Computed values

formula & system & method & remark & surface formation energy (mean of both faces, relative to the crystal and free HCl at 0 K) [J m⁻²] & total energy referenced to the bulk monoclinic (P21/c) crystal and isolated HCl molecules at T = 0 K [meV per cation] & parent bulk phase energy with the monoclinic (P21/c) bulk set to zero [meV per cation] & average adsorption energy E_ads per HCl molecule, referenced to the clean slab (negative if favourable) [eV] \\
\hline
isolated slab with 5 metal-atom layers built from bulk P42/nmc ZrO₂ in the (101) orientation & indexed with a = 3.6 Å, b = 3.6 Å, c = 5.2 Å, coverage of 3 HCl per 45 Å² on each surface & LDA on r2SCAN+rVV10 geometries & not checked against measurements & -0.3 & -33.3 & 54.7 & -1.628 \\